Relaxed structures from a DFT study of these cases:
- N on O's site with added F near the interface of amorphous SiO2 on amorphous InGaZnO4
- N on O's site near the interface of amorphous SiO2 on amorphous InGaZnO4

They can include metastable forms and reference structures, such as a clean host or a free molecule. Learned potentials proposed many of the starting structures, and made any amorphous part.

A periodic cell (FGa20In20NO149Si35Zn20, charge +4), relaxed in r2SCAN:
246
Lattice="11 0 0 0 11 0 0 0 26.3236" pbc="T T T"
O 6.892 4.503 0.064
Si 9.335 10.053 0.119
O 7.641 9.914 0.214
O 4.656 10.232 0.183
O 6.71 1.838 0.394
Zn 8.848 2.063 0.38
Zn 0.449 5.793 0.418
O 1.555 7.446 0.508
O 9.796 0.498 0.561
O 4.637 3.707 0.561
Ga 6.254 0.093 0.686
O 2.12 2.445 0.673
O 1.999 10.331 0.805
In 5.375 5.758 0.896
O 9.552 5.994 0.988
O 6.54 7.485 1.161
O 10.006 8.985 1.184
In 8.537 7.565 1.744
Ga 0.919 8.753 1.792
Zn 3.024 3.803 1.867
O 9.082 3.176 1.98
O 1.084 4.688 2.028
In 1.878 0.978 2.131
O 6.031 10.782 2.484
Zn 4.576 9.38 2.576
Ga 10.677 3.622 2.685
O 4.275 5.381 2.664
O 2.746 8.445 2.809
Zn 7.825 2.366 3.096
O 0.106 7.507 3.095
O 5.998 2.809 3.154
O 0.669 10.244 3.161
O 0.517 2.102 3.316
O 3.464 10.914 3.319
O 3.159 2.507 3.401
Zn 0.924 5.854 3.589
O 8.151 8.494 3.615
Zn 3.72 6.983 3.693
Ga 5.488 4.457 3.776
Zn 7.416 10.259 3.758
O 6.933 5.609 3.861
In 4.993 1.189 3.976
O 8.545 0.839 4.103
Ga 2.221 9.797 4.098
O 10.312 4.578 4.32
O 5.121 8.268 4.311
In 10.61 0.678 4.495
In 9.899 7.98 4.665
Zn 6.794 7.37 4.794
O 2.392 6.046 4.854
Ga 2.457 2.132 5.085
In 8.349 4.853 5.21
O 6.271 10.952 5.259
O 1.619 0.48 5.41
O 4.687 4.542 5.448
O 7.146 3.201 5.613
O 2.411 8.931 5.684
O 8.545 6.864 5.82
O 10.168 9.873 5.758
O 4.122 1.775 5.88
Zn 10.828 3.659 6.035
Zn 5.23 9.358 5.99
In 7.788 1.298 6.206
O 9.994 1.872 6.179
O 1.756 3.496 6.171
O 0.089 7.14 6.19
Ga 1.876 7.287 6.19
Ga 3.079 4.843 6.315
Ga 5.586 3.538 6.75
O 6.271 7.963 7.034
N 10.147 9.773 7.069
O 9.398 4.63 7.158
In 2.104 10.349 7.22
O 2.836 6.341 7.413
Ga 9.848 6.458 7.388
F 7.884 10.454 7.433
O 4.268 10.119 7.504
Ga 4.39 0.956 7.622
O 6.006 1.835 7.593
O 10.726 10.684 7.643
O 6.484 4.919 7.716
O 3.866 3.858 7.883
Zn 10.227 1.889 8.139
Ga 7.569 8.696 8.082
O 2.588 1.152 8.226
O 8.351 2.164 8.318
Zn 5.639 6.615 8.383
Ga 7.894 4.002 8.548
O 8.991 7.651 8.527
Ga 2.365 2.928 8.581
O 1.587 8.903 8.561
O 0.191 6.103 8.839
O 0.526 3.129 8.874
Ga 6.686 1.517 9.373
In 2.241 7.014 9.352
O 4.333 7.658 9.498
O 4.947 0.685 9.655
O 6.935 9.241 9.709
Ga 10.732 4.549 9.784
In 4.796 9.603 9.825
O 6.588 3.31 9.929
Zn 4.831 4.203 9.865
O 8.887 4.852 9.875
Zn 10.175 7.441 10.048
O 3.2 3.046 10.287
Zn 1.097 9.733 10.277
O 6.152 6.021 10.422
O 3.351 5.653 10.641
O 10.44 10.682 10.592
O 7.631 0.807 10.766
O 0.899 7.842 10.926
In 8.446 9.951 11.003
O 2.926 10.14 11.027
In 3.423 1.204 11.216
Ga 7.81 5.74 11.174
O 9.727 2.621 11.421
O 0.501 4.956 11.417
Ga 4.721 6.756 11.38
O 8.894 7.193 11.53
Zn 2.328 4.229 11.573
Ga 10.709 1.102 11.833
In 7.638 2.58 11.877
O 1.429 1.758 12.02
O 4.889 8.527 12.103
O 5.523 2.171 12.177
O 7.568 4.569 12.586
Zn 10.366 3.949 12.689
In 0.485 6.811 12.693
O 7.744 9.52 12.887
In 2.98 9.25 13.043
O 4.693 5.716 13.093
O 9.971 0.072 13.251
O 3.607 0.926 13.349
O 2.439 7.025 13.4
Zn 8.622 7.816 13.438
O 2.478 4.303 13.508
Si 5.156 1.442 13.6
O 10.466 8.421 13.576
Ga 5.945 9.152 13.599
O 10.132 5.614 13.72
O 6.037 0.08 13.777
O 1.378 10.228 13.809
Si 3.267 5.686 13.942
Zn 7.996 0.18 14.035
O 8.247 2.115 14.045
In 1.922 2.149 14.09
O 10.855 2.74 14.116
In 6.084 4.322 14.091
Si 10.832 9.925 14.078
O 6.855 7.679 14.354
O 5.284 2.573 14.717
O 4.286 9.161 14.677
Si 9.499 2.589 15.012
Si 9.808 5.502 15.331
O 3.574 5.721 15.513
O 9.118 4.062 15.579
O 10.269 10.036 15.597
O 6.494 5.385 15.702
O 8.787 6.717 15.673
Si 7.141 6.824 15.741
O 2.162 2.164 16.045
O 0.202 5.665 16.099
O 9.819 1.56 16.2
Si 4.14 9.761 16.221
O 2.816 10.64 16.447
O 5.449 10.67 16.379
O 7.936 10.851 16.463
Si 9.554 0.028 16.659
O 4.52 3.785 17.036
O 6.647 7.644 17.021
Si 3.719 5.168 17.055
Si 2.536 1.094 17.175
Si 6.585 0.25 17.344
O 4.208 8.576 17.292
O 6.403 1.849 17.462
O 2.219 5 17.643
Si 0.696 5.537 17.642
O 3.862 1.491 18.031
Si 5.045 2.597 17.985
O 4.589 6.162 17.988
Si 5.312 7.594 17.959
O 1.332 0.963 18.232
O 10.024 10.75 18.152
O 0.639 7.026 18.272
O 10.672 4.557 18.424
O 6.558 10.572 18.807
Si 10.97 0.743 19.046
O 10.091 2.092 19.212
O 5.409 3.189 19.444
O 5.837 8.105 19.404
Si 10.377 3.598 19.7
Si 1.173 7.414 19.742
O 2.641 8.101 19.659
Si 5.926 9.636 19.975
O 3.154 4.121 20.398
O 4.386 9.979 20.359
O 0.291 0.094 20.472
O 0.184 8.457 20.479
O 0.694 3.511 20.622
O 9.141 4.163 20.611
O 1.29 6.053 20.599
Si 4.723 3.933 20.687
O 5.312 5.428 20.924
Si 3.35 8.864 20.908
Si 1.777 4.595 21.069
Si 0.621 9.776 21.33
O 6.765 9.786 21.337
O 2.19 9.639 21.723
O 4.051 7.709 21.826
O 4.926 3.064 22.038
Si 5.012 6.451 22.136
Si 8.822 4.001 22.186
O 7.525 3.088 22.448
O 6.451 7.029 22.563
O 1.921 4.664 22.675
O 10.817 9.867 22.711
Si 6.749 10.419 22.841
O 6.078 0.886 22.855
O 10.161 3.425 22.896
O 8.901 8.073 22.888
Si 6.112 2.481 22.957
O 8.55 5.428 22.983
Si 7.882 6.891 23.246
O 8.318 10.635 23.222
O 4.358 5.572 23.371
Si 9.449 9.509 23.433
Si 2.919 4.994 23.879
O 6.009 9.497 23.934
O 5.823 2.924 24.504
Si 10.549 3.398 24.46
O 0.704 2.306 24.758
O 2.973 3.614 24.76
O 2.31 6.235 24.762
O 7.631 6.904 24.878
O 9.761 9.439 25.019
O 2.936 0.831 25.131
O 10.85 4.877 25.112
O 2.81 9.015 25.057
O 9.089 3.115 25.176
Si 2.211 2.301 25.367
In 8.699 5.193 25.61
In 6.156 8.382 25.58
Si 2.74 7.501 25.673
Si 3.091 10.391 25.892
Si 5.953 3.18 26.08
O 4.297 7.217 26.139

A periodic cell (FGa20In20NO149Si35Zn20, charge +3, net moment 1 μB), relaxed in r2SCAN:
246
Lattice="11 0 0 0 11 0 0 0 26.3236" pbc="T T T"
O 6.895 4.525 0.059
Si 9.327 10.064 0.109
O 4.683 10.269 0.117
O 7.633 9.963 0.207
O 6.716 1.871 0.427
Zn 8.866 2.084 0.389
Zn 0.465 5.791 0.448
O 9.816 0.514 0.501
O 1.559 7.462 0.533
O 4.638 3.742 0.568
Ga 6.242 0.125 0.698
O 2.118 2.474 0.677
O 2.028 10.359 0.813
In 5.402 5.789 0.929
O 9.572 6.002 0.991
O 6.622 7.477 1.156
O 10.001 9.009 1.178
In 8.61 7.555 1.84
Ga 0.9 8.752 1.838
Zn 3.015 3.84 1.883
O 9.096 3.211 1.972
In 1.86 0.993 2.131
O 1.083 4.72 2.077
O 5.993 10.787 2.484
Ga 10.686 3.626 2.718
O 4.276 5.41 2.678
Zn 4.555 9.388 2.665
O 2.695 8.463 2.855
Zn 7.809 2.408 3.064
O 10.984 7.524 3.109
O 5.981 2.842 3.152
O 0.641 10.248 3.161
O 0.501 2.089 3.331
O 3.445 10.933 3.332
O 3.145 2.527 3.389
Zn 0.832 5.896 3.664
Zn 3.678 6.993 3.717
O 8.135 8.53 3.65
Ga 5.49 4.487 3.796
Zn 7.401 10.291 3.757
O 6.934 5.638 3.87
In 4.978 1.218 3.976
O 8.501 0.882 4.05
Ga 2.184 9.851 4.139
O 10.312 4.576 4.346
O 5.1 8.268 4.334
In 10.56 0.672 4.532
Zn 6.803 7.4 4.83
In 9.902 8.145 4.759
O 2.358 6.075 4.875
Ga 2.42 2.142 5.059
In 8.354 4.874 5.216
O 6.244 10.972 5.258
O 1.6 0.491 5.385
O 4.675 4.559 5.456
O 7.119 3.235 5.623
O 2.403 8.964 5.71
O 8.56 6.887 5.82
O 9.996 9.989 5.809
O 4.081 1.775 5.865
Zn 5.214 9.374 6.013
O 9.92 1.935 6.131
Zn 10.808 3.667 6.108
In 7.775 1.32 6.186
O 1.744 3.498 6.173
O 0.093 7.136 6.178
Ga 1.874 7.329 6.247
Ga 3.058 4.857 6.299
Ga 5.578 3.571 6.77
O 6.311 8.006 7.032
O 9.371 4.658 7.172
N 10.12 9.873 7.226
In 1.992 10.368 7.248
O 2.844 6.331 7.415
Ga 9.844 6.479 7.375
O 4.236 10.123 7.526
F 7.695 10.582 7.547
Ga 4.364 0.959 7.586
O 5.963 1.859 7.6
O 6.487 4.936 7.738
O 10.88 10.855 7.698
O 3.848 3.855 7.877
Zn 10.207 1.707 8.115
Ga 7.623 8.764 8.06
O 2.594 1.143 8.261
O 8.343 2.173 8.329
Zn 5.734 6.648 8.423
Ga 2.327 2.93 8.536
Ga 7.906 4.007 8.549
O 8.983 7.643 8.538
O 1.61 8.806 8.531
O 0.484 3.103 8.79
O 0.2 6.089 8.821
Ga 6.686 1.513 9.36
In 2.283 6.967 9.359
O 4.362 7.633 9.497
O 4.944 0.68 9.713
Ga 10.743 4.519 9.736
O 6.923 9.188 9.71
Zn 4.805 4.153 9.834
In 4.783 9.596 9.757
O 6.572 3.312 9.925
O 8.907 4.821 9.897
Zn 10.212 7.435 10.018
Zn 1.044 9.66 10.2
O 3.15 3.012 10.266
O 6.251 6.088 10.44
O 3.436 5.598 10.615
O 10.402 10.58 10.631
O 7.604 0.801 10.781
O 0.943 7.794 10.928
In 8.395 9.921 10.993
O 2.871 10.056 10.975
In 3.255 1.118 11.095
Ga 7.882 5.759 11.205
O 9.77 2.558 11.406
O 0.529 4.914 11.373
Ga 4.781 6.734 11.373
Zn 2.364 4.23 11.558
O 8.998 7.194 11.567
Ga 10.682 1.01 11.842
In 7.718 2.622 11.832
O 1.381 1.681 12.011
O 4.875 8.508 12.091
O 5.692 2.456 12.378
O 7.66 4.593 12.605
Zn 10.45 3.876 12.662
In 0.445 6.782 12.664
O 7.742 9.506 12.899
In 2.948 9.143 12.983
O 4.694 5.693 13.084
O 3.647 1.017 13.187
O 9.982 0.033 13.305
O 2.42 6.976 13.38
O 2.494 4.263 13.492
Zn 8.626 7.825 13.48
Si 5.168 1.488 13.605
O 10.488 8.385 13.636
Ga 5.925 9.162 13.566
O 6.027 0.102 13.685
O 10.204 5.523 13.713
O 1.409 10.192 13.806
Si 3.271 5.655 13.93
Zn 7.985 0.191 14.002
In 6.059 4.182 13.994
In 1.959 2.117 14.063
O 8.276 2.107 14.058
O 10.89 2.701 14.126
Si 10.865 9.892 14.115
O 6.802 7.67 14.323
O 4.267 9.186 14.63
O 5.186 2.499 14.839
Si 9.532 2.563 15.021
Si 9.815 5.466 15.301
O 3.541 5.7 15.509
O 8.749 6.671 15.55
O 9.157 4.028 15.608
O 6.463 5.306 15.589
O 10.334 10.012 15.646
Si 7.095 6.747 15.658
O 2.149 2.124 16.029
O 0.171 5.699 16.117
O 9.85 1.539 16.217
Si 4.155 9.756 16.181
O 5.472 10.661 16.329
O 2.826 10.615 16.444
O 7.957 10.841 16.447
Si 9.575 0.011 16.668
O 6.657 7.529 16.988
O 4.494 3.781 17.074
Si 3.692 5.159 17.052
Si 2.537 1.068 17.164
O 4.25 8.563 17.241
Si 6.595 0.243 17.31
O 6.405 1.839 17.457
O 2.191 4.997 17.646
Si 0.672 5.545 17.648
Si 5.327 7.564 17.925
O 3.864 1.462 18.019
Si 5.04 2.576 17.982
O 4.555 6.16 17.986
O 1.338 0.93 18.23
O 10.011 10.742 18.177
O 0.621 7.033 18.282
O 10.656 4.565 18.441
O 6.566 10.556 18.769
Si 10.977 0.731 19.053
O 10.114 2.089 19.22
O 5.858 8.094 19.363
O 5.402 3.142 19.456
O 2.639 8.121 19.631
Si 10.375 3.597 19.711
Si 1.181 7.42 19.74
Si 5.941 9.624 19.94
O 4.401 9.97 20.326
O 3.15 4.078 20.417
O 0.3 0.089 20.485
O 0.196 8.453 20.496
O 0.684 3.53 20.644
O 9.126 4.14 20.615
O 1.33 6.059 20.59
Si 4.722 3.898 20.694
O 5.301 5.4 20.909
Si 3.364 8.863 20.883
Si 1.786 4.599 21.081
Si 0.64 9.772 21.342
O 6.773 9.79 21.304
O 2.215 9.641 21.712
O 4.062 7.697 21.787
O 4.935 3.046 22.053
Si 5.022 6.441 22.112
Si 8.82 3.995 22.196
O 7.53 3.076 22.471
O 6.469 7.016 22.503
O 1.928 4.7 22.686
O 10.848 9.851 22.731
Si 6.772 10.404 22.818
O 6.088 0.867 22.869
O 10.165 3.434 22.904
O 8.911 8.069 22.858
Si 6.118 2.464 22.979
O 8.554 5.43 22.966
Si 7.883 6.894 23.222
O 8.348 10.638 23.168
O 4.371 5.583 23.363
Si 9.457 9.499 23.42
Si 2.933 5.017 23.891
O 6.07 9.445 23.899
O 5.823 2.908 24.523
Si 10.553 3.427 24.47
O 0.707 2.333 24.762
O 2.982 3.63 24.758
O 2.346 6.256 24.789
O 7.624 6.908 24.847
O 9.725 9.42 25.01
O 2.929 0.855 25.123
O 10.865 4.906 25.113
O 2.81 9.031 25.069
O 9.094 3.149 25.187
Si 2.213 2.324 25.374
In 8.703 5.229 25.623
In 6.198 8.411 25.609
Si 2.755 7.526 25.709
Si 3.102 10.417 25.89
Si 5.954 3.203 26.096
O 4.313 7.259 26.188

A periodic cell (FGa20In20NO149Si35Zn20, charge +2), relaxed in r2SCAN:
246
Lattice="11 0 0 0 11 0 0 0 26.3236" pbc="T T T"
O 4.685 10.294 0.036
O 6.877 4.525 0.094
Si 9.312 10.047 0.108
O 7.619 9.981 0.212
Zn 8.888 2.061 0.339
O 9.834 0.497 0.462
O 6.703 1.878 0.458
Zn 0.455 5.788 0.467
O 4.607 3.75 0.557
O 1.541 7.469 0.55
Ga 6.209 0.125 0.701
O 2.068 2.487 0.655
O 2.042 10.369 0.808
In 5.383 5.797 0.957
O 9.57 6.009 1.012
O 6.643 7.452 1.132
O 9.976 8.998 1.179
O 9.104 3.237 1.884
Zn 2.975 3.857 1.879
In 8.61 7.54 1.9
Ga 0.856 8.727 1.878
In 1.812 0.993 2.106
O 1.06 4.737 2.097
O 5.913 10.785 2.475
Ga 10.665 3.625 2.709
O 4.244 5.423 2.687
Zn 4.502 9.399 2.771
Zn 7.735 2.48 2.912
O 2.625 8.468 2.904
O 5.92 2.888 3.14
O 10.895 7.531 3.137
O 0.575 10.248 3.141
O 0.458 2.076 3.334
O 3.076 2.516 3.335
O 3.368 10.941 3.362
O 8.069 8.551 3.642
Zn 0.747 5.904 3.723
Zn 3.643 6.998 3.739
Zn 7.373 10.329 3.739
Ga 5.463 4.523 3.83
O 8.415 0.977 3.913
O 6.892 5.688 3.874
In 4.908 1.257 3.952
Ga 2.099 9.881 4.17
O 10.267 4.554 4.327
O 5.048 8.278 4.389
In 10.425 0.653 4.494
In 9.855 8.236 4.806
O 2.324 6.083 4.867
Zn 6.796 7.452 4.898
Ga 2.268 2.132 4.985
O 6.209 0.04 5.221
In 8.34 4.904 5.192
O 1.415 0.492 5.39
O 4.615 4.56 5.472
O 7.067 3.313 5.624
O 9.426 10.099 5.713
O 3.907 1.702 5.774
O 8.565 6.889 5.803
O 2.224 9.02 5.753
In 7.715 1.373 6.117
O 9.846 1.929 6.102
O 1.661 3.519 6.081
Zn 10.742 3.647 6.147
O 0.072 7.086 6.115
Zn 5.273 9.431 6.055
Ga 1.845 7.337 6.239
Ga 2.983 4.844 6.307
Ga 5.573 3.695 6.811
O 6.53 8.192 7.004
N 9.784 9.664 7.145
O 9.345 4.674 7.169
In 1.681 10.389 7.281
O 2.838 6.361 7.388
Ga 9.856 6.48 7.371
Ga 4.25 0.961 7.462
O 4.202 10.126 7.503
O 5.785 1.976 7.559
O 10.529 10.691 7.746
F 7.363 10.93 7.717
O 6.476 5.039 7.781
O 3.719 3.86 7.872
Ga 7.973 9.014 7.904
Zn 10.072 1.605 8.096
O 2.508 1.1 8.225
O 8.262 2.261 8.266
Ga 7.892 4.071 8.547
Zn 6.082 6.886 8.521
Ga 2.262 2.876 8.574
O 8.965 7.523 8.602
O 1.582 8.803 8.573
O 0.414 3.036 8.753
O 0.267 6.039 8.796
Ga 6.654 1.519 9.235
In 2.374 6.972 9.343
O 4.45 7.651 9.502
O 7.035 9.159 9.565
In 4.861 9.626 9.589
O 4.945 0.685 9.715
Ga 10.772 4.491 9.715
Zn 4.757 4.131 9.758
O 6.522 3.329 9.894
O 8.938 4.749 9.932
Zn 10.31 7.432 9.971
O 3.123 2.965 10.271
Zn 1.107 9.635 10.284
O 6.417 6.228 10.48
O 3.537 5.577 10.595
O 7.613 0.832 10.668
O 10.448 10.545 10.683
O 1.03 7.741 10.933
In 8.402 9.96 10.883
O 2.922 10.024 11.007
In 3.318 1.079 11.135
Ga 8.001 5.766 11.239
O 9.794 2.489 11.447
O 0.564 4.852 11.364
Ga 4.875 6.734 11.363
Zn 2.416 4.238 11.552
O 9.207 7.11 11.622
In 7.722 2.636 11.724
Ga 10.73 0.966 11.891
O 1.43 1.621 12.051
O 4.924 8.466 12.144
O 5.747 2.436 12.399
O 7.715 4.564 12.596
In 0.439 6.739 12.645
Zn 10.477 3.826 12.666
O 7.776 9.51 12.79
In 2.997 9.074 12.987
O 4.749 5.673 13.087
O 3.711 1.017 13.229
O 2.441 6.925 13.376
Zn 8.691 7.884 13.431
O 10.055 10.996 13.372
O 2.562 4.225 13.487
Si 5.237 1.477 13.635
Ga 5.978 9.158 13.565
O 6.095 0.085 13.71
O 10.252 5.461 13.735
O 10.551 8.346 13.694
Zn 8.063 0.196 13.886
Si 3.321 5.627 13.924
O 1.481 10.134 13.858
In 6.134 4.166 13.991
In 2.01 2.106 14.078
O 8.326 2.094 14.066
O 10.941 2.673 14.152
Si 10.938 9.848 14.175
O 6.94 7.738 14.365
O 4.321 9.176 14.648
O 5.275 2.49 14.867
Si 9.576 2.527 15.036
Si 9.869 5.421 15.32
O 3.575 5.675 15.511
O 9.206 3.988 15.643
O 6.495 5.346 15.56
O 8.825 6.627 15.618
Si 7.183 6.758 15.674
O 10.395 9.967 15.703
O 2.197 2.108 16.05
O 0.244 5.647 16.113
O 9.893 1.5 16.233
Si 4.205 9.751 16.19
O 5.506 10.677 16.347
O 2.869 10.597 16.476
O 8.001 10.804 16.516
Si 9.615 10.977 16.697
O 6.725 7.522 17.014
O 4.545 3.772 17.089
Si 3.743 5.151 17.054
Si 2.583 1.053 17.183
Si 6.637 0.235 17.334
O 4.313 8.561 17.255
O 6.454 1.833 17.495
Si 0.724 5.528 17.648
O 2.25 5 17.674
Si 5.385 7.556 17.931
O 3.907 1.454 18.04
Si 5.082 2.566 17.999
O 4.611 6.152 17.984
O 10.066 10.718 18.208
O 1.391 0.919 18.262
O 0.642 7.024 18.268
O 10.704 4.554 18.444
O 6.574 10.551 18.795
Si 0.021 0.72 19.069
O 10.154 2.076 19.219
O 5.889 8.08 19.384
O 5.419 3.134 19.481
O 2.647 8.125 19.622
Si 10.399 3.587 19.706
Si 1.19 7.422 19.726
Si 5.956 9.612 19.956
O 4.415 9.952 20.344
O 3.158 4.077 20.44
O 0.327 0.095 20.515
O 0.205 8.456 20.484
O 9.126 4.117 20.583
O 1.338 6.063 20.58
O 0.693 3.533 20.662
Si 4.728 3.885 20.714
O 5.317 5.382 20.934
Si 3.37 8.848 20.884
Si 1.791 4.609 21.089
O 6.788 9.79 21.318
Si 0.651 9.762 21.352
O 2.224 9.621 21.723
O 4.048 7.671 21.785
O 4.928 3.03 22.074
Si 5.02 6.43 22.126
Si 8.81 3.998 22.165
O 7.524 3.074 22.455
O 6.455 7.029 22.512
O 1.919 4.735 22.692
O 10.86 9.823 22.743
O 8.9 8.07 22.843
Si 6.791 10.402 22.83
O 6.101 0.862 22.894
O 10.156 3.455 22.883
O 8.542 5.441 22.896
Si 6.123 2.46 22.993
Si 7.879 6.889 23.21
O 8.369 10.646 23.165
O 4.368 5.58 23.381
Si 9.459 9.487 23.421
Si 2.924 5.025 23.904
O 6.104 9.428 23.903
O 5.84 2.91 24.537
Si 10.528 3.449 24.452
O 0.677 2.348 24.734
O 2.964 3.626 24.744
O 2.342 6.255 24.816
O 7.631 6.883 24.834
O 9.699 9.386 25.012
O 2.89 0.861 25.096
O 10.839 4.916 25.118
O 2.787 9.03 25.067
O 9.062 3.162 25.153
Si 2.179 2.328 25.358
In 6.205 8.407 25.621
In 8.685 5.227 25.67
Si 2.741 7.535 25.731
Si 3.092 10.427 25.872
Si 5.937 3.209 26.115
O 4.298 7.275 26.211

A periodic cell (FGa20In20NO149Si35Zn20, charge +4), relaxed in r2SCAN:
246
Lattice="11 0 0 0 11 0 0 0 26.3236" pbc="T T T"
O 6.891 4.505 0.051
Si 9.337 10.057 0.124
O 7.643 9.915 0.222
O 4.671 10.233 0.165
O 6.718 1.839 0.409
Zn 8.855 2.069 0.391
Zn 0.443 5.793 0.43
O 1.554 7.446 0.506
O 9.799 0.5 0.571
O 4.644 3.701 0.572
Ga 6.258 0.095 0.698
O 2.127 2.447 0.686
O 2.013 10.333 0.812
In 5.374 5.758 0.89
O 9.543 6 0.983
O 6.529 7.491 1.161
O 10.009 8.985 1.184
In 8.528 7.571 1.735
Ga 0.92 8.75 1.793
Zn 3.027 3.803 1.879
O 9.086 3.173 1.996
O 1.081 4.686 2.039
In 1.883 0.976 2.14
O 6.027 10.775 2.493
Zn 4.585 9.37 2.599
Ga 10.681 3.615 2.702
O 4.278 5.378 2.667
O 2.754 8.439 2.812
Zn 7.827 2.355 3.104
O 0.113 7.506 3.097
O 6.001 2.798 3.165
O 0.673 10.241 3.167
O 0.525 2.096 3.333
O 3.465 10.911 3.332
O 3.163 2.509 3.419
Zn 0.921 5.851 3.602
O 8.149 8.491 3.614
Zn 3.722 6.976 3.701
Ga 5.489 4.448 3.777
Zn 7.414 10.254 3.77
O 6.935 5.597 3.869
In 4.994 1.183 3.995
O 8.543 0.83 4.113
Ga 2.223 9.786 4.1
O 10.317 4.568 4.337
O 5.124 8.259 4.326
In 10.608 0.673 4.507
In 9.897 7.975 4.662
Zn 6.797 7.36 4.8
O 2.393 6.041 4.862
Ga 2.456 2.123 5.096
In 8.345 4.84 5.223
O 6.269 10.944 5.275
O 1.615 0.474 5.426
O 4.689 4.524 5.449
O 7.139 3.186 5.632
O 2.429 8.923 5.686
O 8.544 6.857 5.817
O 10.17 9.866 5.768
O 4.114 1.755 5.902
Zn 5.232 9.349 6.012
Zn 10.827 3.653 6.059
In 7.784 1.289 6.225
O 9.983 1.869 6.189
O 1.762 3.48 6.206
O 0.089 7.127 6.178
Ga 1.874 7.287 6.204
Ga 3.086 4.842 6.309
Ga 5.586 3.533 6.767
O 6.279 7.964 7.049
N 10.171 9.769 7.079
O 9.393 4.626 7.164
In 2.115 10.34 7.224
O 2.839 6.33 7.413
Ga 9.848 6.454 7.384
F 7.909 10.447 7.433
O 4.274 10.116 7.533
Ga 4.389 0.95 7.646
O 5.999 1.824 7.629
O 10.736 10.697 7.642
O 6.489 4.92 7.716
O 3.874 3.85 7.88
Ga 7.574 8.699 8.095
Zn 10.211 1.871 8.152
O 2.587 1.134 8.273
O 8.343 2.164 8.348
Zn 5.661 6.613 8.405
Ga 2.35 2.935 8.54
O 8.992 7.646 8.523
O 1.558 8.866 8.52
Ga 7.888 4.008 8.568
O 0.197 6.096 8.826
O 0.516 3.123 8.854
In 2.257 7.001 9.349
Ga 6.675 1.524 9.418
O 4.333 7.656 9.493
O 4.934 0.684 9.727
O 6.943 9.262 9.718
Ga 10.734 4.543 9.775
O 6.577 3.326 9.938
Zn 4.813 4.178 9.871
O 8.894 4.865 9.883
In 4.806 9.593 9.863
Zn 10.183 7.434 10.033
Zn 1.042 9.697 10.229
O 3.167 3.032 10.269
O 6.203 6.077 10.426
O 3.399 5.624 10.613
O 10.409 10.665 10.579
O 7.608 0.821 10.825
O 0.915 7.825 10.912
In 8.425 9.95 11.044
O 2.864 10.08 10.995
In 3.245 1.145 11.117
Ga 7.845 5.78 11.199
O 9.765 2.628 11.39
O 0.523 4.958 11.395
Ga 4.746 6.745 11.379
O 8.932 7.241 11.548
Zn 2.349 4.24 11.562
Ga 10.68 1.076 11.825
In 7.716 2.637 11.883
O 1.379 1.747 12.008
O 4.878 8.541 12.073
O 5.668 2.467 12.365
O 7.636 4.623 12.608
Zn 10.435 3.928 12.683
In 0.461 6.819 12.675
O 7.743 9.526 12.938
In 2.944 9.194 13.011
O 4.68 5.716 13.079
O 9.957 0.067 13.248
O 3.629 1.029 13.201
O 2.426 7.019 13.382
O 2.475 4.3 13.496
Zn 8.616 7.824 13.495
Si 5.154 1.508 13.604
O 10.477 8.428 13.594
Ga 5.923 9.18 13.577
O 6.011 0.122 13.681
O 10.183 5.582 13.713
O 1.386 10.249 13.784
Si 3.261 5.685 13.936
In 6.04 4.213 14.01
Zn 7.96 0.205 14.065
In 1.946 2.15 14.076
O 8.264 2.127 14.065
O 10.872 2.727 14.121
Si 10.841 9.938 14.077
O 6.77 7.663 14.306
O 4.264 9.199 14.637
O 5.176 2.524 14.832
Si 9.52 2.597 15.027
Si 9.8 5.509 15.306
O 3.542 5.725 15.51
O 8.732 6.715 15.546
O 9.143 4.067 15.595
O 6.463 5.32 15.607
O 10.301 10.057 15.604
Si 7.074 6.771 15.66
O 2.138 2.16 16.037
O 0.157 5.734 16.12
O 9.838 1.575 16.221
Si 4.143 9.778 16.191
O 5.468 10.672 16.33
O 2.819 10.649 16.429
O 7.946 10.871 16.429
Si 9.566 0.041 16.658
O 6.627 7.567 16.975
O 4.489 3.8 17.069
Si 3.682 5.175 17.055
Si 2.529 1.096 17.167
Si 6.586 0.261 17.314
O 4.223 8.588 17.254
O 6.397 1.856 17.451
O 2.179 5.007 17.634
Si 0.662 5.561 17.652
Si 5.306 7.587 17.928
O 3.859 1.484 18.02
Si 5.036 2.597 17.98
O 4.542 6.178 17.987
O 1.327 0.952 18.227
O 10.008 10.755 18.16
O 0.622 7.042 18.297
O 10.644 4.574 18.433
O 6.564 10.57 18.771
Si 10.967 0.744 19.049
O 10.093 2.097 19.217
O 5.41 3.167 19.449
O 5.85 8.108 19.363
Si 10.367 3.605 19.705
O 2.642 8.117 19.654
Si 1.181 7.422 19.758
Si 5.939 9.635 19.944
O 4.401 9.981 20.337
O 3.154 4.1 20.394
O 0.292 0.095 20.475
O 0.195 8.457 20.509
O 0.688 3.523 20.622
O 9.133 4.162 20.625
O 1.317 6.059 20.609
Si 4.723 3.921 20.685
O 5.303 5.422 20.913
Si 3.364 8.874 20.899
Si 1.785 4.592 21.068
Si 0.635 9.785 21.342
O 6.777 9.786 21.308
O 2.21 9.657 21.72
O 4.067 7.716 21.812
O 4.93 3.065 22.044
Si 5.018 6.45 22.124
Si 8.824 4 22.202
O 7.527 3.089 22.468
O 6.465 7.017 22.54
O 1.931 4.651 22.675
O 10.837 9.873 22.727
O 6.083 0.877 22.839
Si 6.76 10.412 22.816
O 10.166 3.424 22.906
O 8.914 8.072 22.89
Si 6.113 2.472 22.961
O 8.558 5.427 23.005
Si 7.885 6.896 23.246
O 8.329 10.635 23.197
O 4.362 5.579 23.366
Si 9.458 9.512 23.43
Si 2.924 4.999 23.877
O 6.029 9.48 23.907
O 5.817 2.898 24.512
Si 10.556 3.401 24.47
O 2.309 6.246 24.749
O 0.712 2.312 24.77
O 2.978 3.627 24.773
O 7.622 6.915 24.876
O 9.756 9.45 25.019
O 2.943 0.839 25.138
O 10.856 4.882 25.118
O 2.811 9.021 25.058
O 9.097 3.117 25.187
Si 2.22 2.309 25.378
In 8.698 5.2 25.599
In 6.147 8.394 25.576
Si 2.737 7.504 25.669
Si 3.099 10.396 25.893
Si 5.957 3.175 26.085
O 4.294 7.217 26.135
